With PET-OMat-S (machine-learned potential), we obtain for monoclinic ZrHf2N4 (Pm) a ΔHf of -1.60 eV/atom.
With DFT-PBE, we obtain for Ho2Ni2Sn (P4/mbm) a ΔHf of -0.61 eV/atom.
Calculations on orthorhombic Ti3Ta2VN6 (Amm2) with rev-vdW-DF2 yield a ΔHf of -1.64 eV/atom.
With PBE+U, we obtain for Gd5CoTl3 (P63/mcm) a ΔHf of -0.29 eV/atom.